Calculated properties

Compound; Theory; Interfacial energy per unit area (γ_int) [J/m²]
Rh on InGaAs2(110); r²SCAN; -0.137
Pt2Ge on Si(100); r²SCAN; -0.794
Eu on In2AsP(110); r²SCAN; -3.33
Ru on ZnS(001); r²SCAN; 1.91
Sm on CdSe(000-1); r²SCAN; -2.67
Re on InAlAs2(001); r²SCAN; 1.48
Hf5Si3 on SiGe(001); r²SCAN; 0.817
Yb on InP(110); r²SCAN; -2.86
AuAl2 on InAlAs2(110); r²SCAN; 0.762
Na on GaAs(110); r²SCAN; -0.727
IrGe on GaAs(110); r²SCAN; 0.892
Co2Si on Ga2AsP(110); r²SCAN; 1.52
Pt2Ge on Ge(111); r²SCAN; 0.0345
HfSi2 on GaAs(100); r²SCAN; 0.0884
Lu3Si5 on ZnS(001); r²SCAN; -1.01
WSi2 on AlGaSb2(001); r²SCAN; 2.20